Simulation summary

- WMoO4, sheet: GGA-PBE ionisation energy 6.5 eV